Computed values

## clean tungsten (110) surface, reaction [C5H7O2]* + MoF6 → F* + [C5H7O2]MoF5* at a full inhibitor layer of acetylacetone (enol) (bound by Hacac → C5H7O2* + ½ H2; 2.7 per nm²), 1.48 nm² supercell
rev-vdW-DF2//r2SCAN+rVV10 results
remark: not checked against measurements; from a constrained structure, not a true saddle; its electronic state is in doubt; the adsorbed precursor is ionized, so this holds only at about one per cell
activation barrier from the adsorbed state: 1.24 eV

## SiH(NMe2)3 adsorbed on amorphous Al2O3 with 7.2 F per nm², molecular adsorption, coverage 0.90 nm⁻²
r2SCAN+rVV10 results
remark: one small patch, and a learned potential made the glass; the surface is metastable, as it has a lower form
E_def(surface): 0.97 eV
adsorbate preparation energy: 0.71 eV
E_int between the deformed adsorbate and surface: -3.58 eV
nonlocal dispersion contribution to the adsorption energy: -0.60 eV

## Ca3Rh8B6 (space group Fmmm), structure optimized with r2SCAN, axes chosen so that c > b > a
LAK results
ρ₀λ product along a (constant mean free path approximation): 20.2 ×10⁻¹⁶ Ω m²
b-axis ρ₀λ figure of merit in the constant-mean-free-path approximation: 25.0 ×10⁻¹⁶ Ω m²
resistivity–mean free path product for transport along c, constant-λ approximation: 22.1 ×10⁻¹⁶ Ω m²
ρ×λ figure of merit (constant mean free path, from the isotropic average of the conductivity tensor): 22.3 ×10⁻¹⁶ Ω m²

## fragmentation of surface-bound MoO(HCl)NCl3 into surface-bound MoONCl3 and HCl on the (001) face of beta-Mo2N terminated by molybdenum and nitrogen
harmonic transition-state theory on RPBE//rev-vdW-DF2 results
remark: only an estimate, as no saddle converged
lg(k_fwd/s⁻¹) at 200 °C: 13.0
lg(k_fwd/s⁻¹) at 300 °C: 13.1
lg(k_fwd/s⁻¹) at 400 °C: 13.0

## Zr–O bond cleavage in the zirconium silicate cluster model Zr(OH)3–OSi(OH)3 by aqueous H2O2 with the reagent's O–O bond left intact, explicit solvation by 3 further H2O, 1 mol dm⁻³ etchant, mechanism in which the metal first coordinates the new ligand
ωB97M-V/SMD//B3LYP-D4 results
remark: this method missed its lab check; the change with temperature is unreliable; the metal has fewer neighbors than in many solids, so may react far more easily than its film; the metal may hold too few waters; ωB97M-V's barriers on metals are below measured ones; forms with a further bridge, which can be much lower, were left out
Gibbs free energy barrier at 80 °C (largest rise from the reactants or any preceding minimum): 46.2 kJ mol⁻¹
log10 of the pseudo-first-order Eyring rate constant per bond in s⁻¹ at 80 °C and 1 mol/L etchant: 6.0

## gaseous Fe(C2H4)(CO)3, name: tricarbonyl(ethylene)iron
PBE0-D3(BJ)//ωB97X-D3(BJ) results
remark: a ground state's spin is unsure
singlet energy relative to the triplet (without ZPE): 0.21 eV

## MoN (space group Pnma)
DFT (r2SCAN) results
compression modulus: 355 GPa
measured: MoN (δ, hexagonal): bulk modulus 345 GPa

## gas-phase dissociative electron attachment e⁻ + AlMe → Al + CH3⁻
r2SCAN-D4//ωB97X-D3(BJ) results
remark: not checked against measurements
thermochemical threshold at 0 K: 2.93 eV

## gaseous HfCp(OMe)3, name: (cyclopentadienyl)trimethoxohafnium
ωB97X-D3(BJ) results
ZPE: 5.702 eV

## ScAl7N8 (space group Cm), Sb on Al's site, an ordered alloy, on the 2a site with 4 N neighbours at a mean 1.91 Å
r2SCAN with HSE06 band edges results
remark: a charge may not be stable
ZPL (h⁺ capture at q = +1): 2.92 eV
relaxation energy for hole capture in charge state +1: 1.03 eV
average phonon energy for hole capture in charge state +1: 64 meV
HR factor S, lower limit (h⁺ capture, charge state +1): 16.1
classical NMP hole-capture barrier (initial charge state +1): 0.87 eV
300 K emission peak width (FWHM) for capture of a VBM hole by the +1 charge state: 0.66 eV

## rutile TiO2 supercell (8 formula units) containing 1 oxygen vacancy and 2 Y substituting for Ti, lowest-energy config. found, (110) film strained to match IrO2, s.g. P1, ideal rutile axes a ≤ b
DFT-LDA results
remark: not checked against measurements; the rutile cell is partly reconstructed; functionals disagree on how polar it is; for one orientation of the dopants; the cell is polar, so this may be a frozen ferroelectric's response; undoped rutile TiO2 comes out much too soft; includes local shifts around the defects
ionic dipole moment per unit volume from formal charges: 13.4 μC cm⁻²

## gaseous ZnEtI, name: ethyliodozinc
binary-encounter-Bethe (BEB) theory on Hartree-Fock orbitals with an ωB97M-V threshold results
remark: not checked against measurements
electron-impact ionisation rate coefficient for Maxwellian electrons at kT = 2 eV: 6.7e-16 m³/s
electron-impact ionisation rate coefficient for Maxwellian electrons at kT = 3 eV: 4.6e-15 m³/s
electron-impact ionisation rate coefficient for Maxwellian electrons at kT = 5 eV: 2.5e-14 m³/s
electron-impact ionisation rate coefficient for Maxwellian electrons at kT = 10 eV: 1.1e-13 m³/s